DFT results

Compound; Case; Theory; Remark; Result
perovskite CaHfO3; (001) film at 0% biaxial strain, space group P21/m, pseudocubic axes a ≤ b; LDA; "not checked against measurements; functionals give different space groups"; "lattice parameter a 3.938 Å; cell length b 3.938 Å; c-axis lattice constant 3.942 Å; unit-cell volume per formula unit (V/Z) 61.07 Å³; ⟨B–X–B⟩ angle (B = octahedral cation, X = bridging anion) 144.9 degrees; largest cell-angle deviation Δθ_max from 90° 2.0 degrees"
O2(ads) on Rh(211); -; optB88-vdW//rev-vdW-DF2; "the same calculation in rev-vdW-DF2 missed its lab check on binding energies; some starts fell apart, so it may be short-lived"; "harmonic Gibbs free energy of adsorption at 10 Pa and 200 °C -1.04 eV; harmonic Gibbs free energy of adsorption at 10 Pa and 300 °C -0.79 eV; harmonic Gibbs free energy of adsorption at 10 Pa and 400 °C -0.55 eV"
clean Si(001)-2×1, strained by +3.0% in its plane; reaction 2 Bi (top layer) → Bi2(g) + a dimer vacancy (desorption of a group V dimer) at the two atoms of one dimer (bare Bi and bare Bi), 2.51 nm² cell; r2SCAN+rVV10; "not checked against measurements; its electronic state is in doubt"; reaction energy to the separated products 5.96 eV
Sc interstitial in a-Si3N4; mean over cells' lowest sites; PBEsol on r2SCAN geometries; "not checked against measurements; a learned potential made the glass; the guest binds to a flaw of the glass in some cells"; (3+/+) CTL above the VBM 0.80 eV